{"compound": "bare MgO (100) substrate", "system": "surface Mg atom (bonded to 5 O, and to O of the adsorbate; 0.1 Å above the adsorbate-free surface's top heavy atom; one of 2 alike) beside reacted acetylacetone (enol) (split into C5H7O2 (on Mg) and H (on O)), coverage 0.71 per nm²", "method": "HSE06 ΔSCF on r2SCAN+rVV10 geometries", "remark": "its calibration, in a metal, may not carry over; other products may be lower", "Mg 2p3/2 XPS peak position on a binding-energy scale zeroed at the adsorbate-free surface's vacuum level and calibrated with one measured line [eV]": 53.72}